First-principles data

At the DFT (r2SCAN) level, Co7Ni9 (Pm-3m) (remark: metallic, and in good metals electrons carry most of the heat) shows a longitudinal sound velocity v_L of 5.61 km s⁻¹, a shear wave velocity of 2.68 km s⁻¹, an average sound velocity of 3.01 km s⁻¹, a θ_D of 404 K and a minimal lattice thermal conductivity (k_min) of 1.2 W/(m·K).